compound	system	method	remark	result
N at an asymmetric GB (Σ75, 52.2°, (3 -4 0)/(2 -11 10)) in RuAl (CsCl prototype)	energetically lowest configuration sampled, 3.0 solute atoms per square nanometre	r2SCAN + Landauer transport	this method missed its lab check on pure metals' clean boundaries; the solute changed the boundary's structure; a lower structure may exist	specific resistance added to the clean boundary's 0.368 fΩ m²; specific resistance 1.71 fΩ m²; mean electron reflection probability (incident from the (3 -4 0) grain) 69.9 %; mean electron reflection probability (incident from the (2 -11 10) grain) 70.0 %; Landauer conductance per area 0.4092 ×10¹⁵ S/m²
a-InGaO (In:Ga = 1:1)	O atom (bonded to 1 In and 2 Ga; 3.92 Å from the defect) at interstitial H (charge -1; as a hydroxyl; nearest metals Ga at 2.3 Å, In at 2.5 Å, In at 2.8 Å, In at 3.1 Å and In at 3.4 Å)	HSE06 on r2SCAN geometries	such values missed their lab check; a learned potential made the glass; metals trap two of the electrons, and in HSE06 such forms are almost never as stable as charge +1; includes a lasting rearrangement of the glass	quadrupole coupling C_Q of ¹⁷O 6.68 MHz
an isolated pair of neutral C and Ge atoms	lowest electronic state found	scalar-relativistic r2SCAN	-	energy of the next electron configuration found above the lowest (1.3 Å apart) 0.84 eV; energy of the next electron configuration found above the lowest (1.4 Å apart) 0.14 eV; energy of the next electron configuration found above the lowest (1.5 Å apart) 0.42 eV
C2H2* on Si-terminated NbSi2(10-12)	-	detailed balance with unit sticking on rev-vdW-DF2	this method missed its lab check on binding energies	log10 of the desorption rate constant in s⁻¹ (200 °C) -10.6; log10 of the desorption rate constant in s⁻¹ (300 °C) -5.8; log10 of the desorption rate constant in s⁻¹ (400 °C) -2.4